Calculated properties

HLuS2 [P21/m, No. 11]
functional: HSE
theoretical lowest direct bandgap: 2.96 eV

O4PtRh2 [Pmn21, No. 31]
functional: r²SCAN
formation energy per atom: -0.64 eV/atom

F3Pb [R-3, No. 148]
functional: r²SCAN+rVV10
Pb-s weight at the VB edge: 36 %

Be3CoOs2 [P63/mmc, No. 194]
functional: GGA-PBE
theoretical band-gap energy: 0.00 eV

CuNi4O5 [C2/m, No. 12]
functional: r²SCAN
formation energy per atom: -1.07 eV/atom

Ni4Si2Sr [I4/mcm, No. 140]
functional: r²SCAN
density ρ: 6.42 g cm⁻³
cohesive energy of the solid: 4.67 eV/atom
DOS at the Fermi level: 0.55 per eV per atom

AgBr6KPd [R3, No. 146]
functional: r²SCAN+rVV10
average volume per atom: 29.1 Å³ per atom

Hf3Co4NiB2 [P4/mbm]
functional: r²SCAN
average volume per atom: 12.3 Å³ per atom

Au4La3 [R-3, No. 148]
functional: r²SCAN
average volume per atom: 25.7 Å³ per atom

Co4F15 [P2/m, No. 10]
functional: r²SCAN+U
theoretical lowest direct bandgap: 0.33 eV

BBrCaF4 [R3m, No. 160]
functional: r²SCAN
total magnetic moment per atom: 0.00 Bohr magnetons per atom

LiMnNaTe2 [P3m1, No. 156]
functional: r²SCAN
theoretical band-gap energy: 1.87 eV

Al7Mn8Si9 [P4mm, No. 99]
functional: r²SCAN
remark: the magnetic order is undecided
maximum local moment m_max: 0.22 Bohr magnetons
saturation magnetization: 0.04 T
modulus of the electron spin polarization P(EF): 97 %
ferromagnetic stabilization energy relative to the lowest competing magnetic order: 1 meV per magnetic atom

Mn2NiPtSb2 [R3m]
functional: r²SCAN
density ρ: 9.08 g cm⁻³
formation energy ΔEcp relative to the most competing phases: 11 meV per atom
cohesive energy of the solid: 4.13 eV/atom
DOS at the Fermi level: 0.31 per eV per atom

K2NiF4-type FeO4Sr2, transition: Curie
functional: r²SCAN linear response
width of the magnon spectrum calculated by linear response: 313 meV

ScVRe [Imma]
functional: r²SCAN
maximum local moment m_max: 0.93 Bohr magnetons
saturation magnetization: 0.00 T
modulus of the electron spin polarization P(EF): 0.0 %
ferromagnetic stabilization energy relative to the lowest competing magnetic order: -3 meV per magnetic atom